Computed values

SevenNet-l3i5 (machine-learned potential) gives ScPb₂TaO₆ (space group P4/mmm) (initial space group P4/mmm) a lowest optical phonon at the zone centre (negative if imaginary) of -150.1 cm⁻¹.
DFT (r2SCAN) predicts that ferroelectric LiNbO3 (space group R3c) (started as R3c) has an energy relative to the R-3c structure of -32.46 meV/atom.
DFT (LDA) gives SnNb₃C₂Ge₂ (space group P3m1) an energy of formation of 0.46 eV/atom.
DFT-PBEsol gives In₃Ga₃NAs₅ (space group Pm) (+0.8% strain applied along the [001] axis) a volume of 23.1 Å³/atom.
DFT (LDA) gives TiBiAl₂O₆ (space group P4/mmm) (remark: doubtful: the cell is unstable against strain in DFT) an elastic constant C11 of 378.0 GPa, an elastic constant C12 of 157.1 GPa, an elastic constant C13 of 140.9 GPa, an elastic constant C33 of 375.0 GPa and an elastic constant C44 of -525.6 GPa.
Stillinger-Weber (force field) gives ordered HgSe₀.₈Te₀.₂ (space group I4̄m2) (+1% strain applied along the [001] axis) a volume of 29.3 Å³/atom.
DFT-PBEsol gives Nb₂Ti₃W₃N₈ (space group P3m1) (+2% (0001) biaxial strain) a volume of 10.3 Å³/atom.
DFT-PBE gives V₆GaSi (space group Pm3̄) (-1.5% (001) biaxial strain) a density of states within about 0.2 eV of the Fermi level of 1.574 states/eV per atom, a largest spin moment on one atom of 0.000 μB, an energy relative to the unstrained cell of 5.024 meV/atom and a mean in-plane stress, positive in tension of -3.918 GPa.